DFT results

Calculations on BiClInLaS4 (space group Cm, monoclinic) with WC yield a ΔE_mix vs. C2/m Bi2InS4Cl and C2/m La2InS4Cl of -10.10 meV/atom.